First-principles data

compound	symmetry	case	functional	result
C<sub>7</sub>H<sub>8</sub>S	P2<sub>1</sub>, #4	+1.2% biaxial strain in the (010) plane	LDA	mean electron mass 1.59 m_e
Cu2ZnZrSe4	Fmm2	-	r²SCAN	volume 23.1 Å³/atom